Simulation summary

Compound	Symmetry	System	Method	Remark	Result	measured
PbMnSBr2	Cmcm	-	r²SCAN+U+rVV10	-	computed band gap 3.14 eV	-
triclinic Rb<sub>2</sub>Si<sub>4</sub>O<sub>9</sub>	P-1, No. 2	-	r2SCAN meta-GGA	-	formation energy -2.81 eV per atom	Rb2Si4O9 (phase not stated): formation enthalpy -1030 kcal/mol (298 K)
Tb4HfAl15	R-3m	-	r2SCAN meta-GGA	4f moments left out	net magnetic moment 0.00 μB per atom	-
monoclinic CsZnInTe<sub>3</sub>	C2/c, No. 15	temperature: 300	r²SCAN+rVV10	-	lattice thermal conductivity in its best direction at 300 K by the Boltzmann equation in r2SCAN 0.42 W/(m K); mean lattice thermal conductivity with one isotope of each element at 300 K by the Boltzmann equation in r2SCAN 0.37 W/(m K); share of the heat-carrying phonons' scattering that is by four-phonon collisions at 300 K by the Boltzmann equation in r2SCAN 24.3 %; free path beyond which half of the heat is carried at 300 K by the Boltzmann equation in r2SCAN 3.6 nm; lattice thermal conductivity along a at 300 K by the Boltzmann equation in r2SCAN 0.41 W/(m K); lattice thermal conductivity along b at 300 K by the Boltzmann equation in r2SCAN 0.42 W/(m K)	-
ZnO	Pnma	(001) surface	r²SCAN+rVV10	-	surface energy 0.83 J/m²	-
trigonal Sc<sub>2</sub>C	P-3m1, No. 164	-	r2SCAN meta-GGA	-	density 3.13 g/cm³; energy above competing phases 26 meV/atom; cohesive energy 5.77 eV/atom; states at Fermi level 0.44 per eV per atom	-
tetragonal Ag<sub>2</sub>CdGeTe<sub>4</sub>	I-4, No. 82	-	Meep, on r²SCAN with the gap of HSE06	-	wire-grid extinction ratio at 248 nm 40.6 dB; wire-grid transmittance at 248 nm 43 %	-
Ir4BeSi2	P4/mmm	-	r2SCAN meta-GGA	-	density 15.20 g/cm³; cohesive energy 6.67 eV/atom; states at Fermi level 0.242 per eV per atom	-
BePt4S5	I-4m2	(001) surface	r2SCAN meta-GGA	may be polar	surface energy 1.96 J/m²	-
CdZn2Sb3	Pnnm	-	r2SCAN meta-GGA	-	formation energy -0.07 eV per atom	-
Sr2BiI	Fd-3m	temperature: 900, bands: hse06, carriers: electrons, doping: 19	AMSET without the carriers' screening of phonons (r²SCAN's bands fitted to HSE06's, with spin-orbit coupling)	-	Seebeck coefficient with 10¹⁹ electrons per cm³ at 900 K by AMSET -392 μV/K; peak power factor with electrons at 900 K by AMSET 12.1 μW/(cm K²); peak power factor with electrons at 900 K by AMSET along the best axis 12.1 μW/(cm K²); ratio of the best axis's peak power factor with electrons at 900 K by AMSET to the worst axis's at that doping 1.0; peak figure of merit with electrons at 900 K for an assumed lattice 0.58	-
gamma-LaB<sub>3</sub>O<sub>6</sub>	-	temperature: 300	Boltzmann equation in r²SCAN	-	mean lattice thermal conductivity in r2SCAN at 300 K 7.5 W/(m K); lattice thermal conductivity in its worst direction at 300 K by the Boltzmann equation in r2SCAN 5.81 W/(m K); ratio of the best direction's lattice thermal conductivity to the worst's at 300 K by the Boltzmann equation in r2SCAN 1.63; mean width of the phonons, as a share of their frequency, at 300 K by the Boltzmann equation in r2SCAN 0.87 %; share of the lattice thermal conductivity that is tunnelling between modes at 300 K by the Boltzmann equation in r2SCAN 6.36 %	-
TiSnO3	P-31c	-	r2SCAN meta-GGA	-	shear modulus 23 GPa; Young's modulus 56 GPa	-
tetragonal HfBi	P4/nmm, No. 129	-	r2SCAN meta-GGA	-	resistivity at 300 K 29.5 μΩ cm	-
chalcopyrite CdGeP<sub>2</sub>	-	-	r2SCAN meta-GGA	-	change of the mean refractive index with pressure -16.51 10⁻³ per GPa; largest stress-optic coefficient 40.37 per TPa; largest acousto-optic figure of merit for longitudinal sound 71.76 10⁻¹⁵ s³/kg; largest Brillouin figure n⁷p²/ρv 442.1 10⁻⁹ m² s/kg	-
tetragonal KUS<sub>3</sub>	I4/mcm, No. 140	-	r2SCAN meta-GGA	-	computed band gap 1.05 eV	-